Simulation summary

Calculations on the (010) face of titanium indium nitride (Ti$_{3}$InN) in C2/m (8.3 Å film) with r2SCAN+SOC (remark: doubtful: it includes the strain energy of another functional's geometry) yield a surface energy per unit area of 1.74 J m-2.
Calculations on a neutral fluorine interstitial defect (F$_{\mathrm{i}}$) in zinc tin oxide (ZnSnO$_{3}$) in R32 (40-atom cell, from the pure elements) with SevenNet-l3i5 (machine-learned potential) yield a defect formation energy of 0.18 eV.
With r2SCAN+SOC, we obtain for the (100) surface of GaB2P3 in Imm2 (5.1 Å film) an E$_{vac}$ − E$_{CBM}$ of 5.67 eV.
Calculations on a neutral oxygen-site vacancy (V$_{\mathrm{O}}$) in LaMgNO in Pca2$_{1}$ (32-atom cell) with GGA-PBEsol yield a calculated maximum gap around the Fermi energy of 0.482 eV and a calculated occupied-unoccupied gap of 0.482 eV.
With HSE, we obtain for orthorhombic NaLi₂AsO₄ in Pmn2₁ a V/N of 11.5 A^3/atom.
Calculations on Ti2FePtSb2 in I-42d with HSE yield a calculated E$_{gap}$ of 1.61 eV.
Calculations on Ga$_{6}$In$_{2}$N$_{7}$As in P3m1 with GGA-PBEsol yield a calculated occupied-unoccupied gap of 0.000 eV.
With PBEsol+DMFT, we obtain for a sheet of MoTe2 a largest local d moment surviving at long times in the paramagnet of 0.000 μ_B and a largest instantaneous d-shell moment m$_{inst}$ of 1.788 μ_B.
Calculations on the (311) face of Mn-Pt compound Mn$_{3}$Pt in Pm$\bar{3}$m (6.5 Å film) with GGA-PBEsol (remark: doubtful) yield a work function of 4.32 eV.
Calculations on SrMg3Cu in P21/m with MACE-MPA-0 (machine-learned potential) yield a bulk modulus K of 29 GPa.
With GGA-PBEsol, we obtain for monoclinic TlAsSe₃ in P2₁ a softest optical mode frequency at q = 0 (negative if unstable) of 26.31 1/cm.
Calculations on a neutral molybdenum-site vacancy (V$_{\mathrm{Mo}}$) in tantalum tungsten molybdenum nitride (Ta$_{2}$WMoN$_{4}$) in P2/m (32-atom cell, from the pure elements) with DFT-LDA (remark: doubtful: it includes the strain energy of another functional's geometry) yield a defect formation energy of 1.49 eV.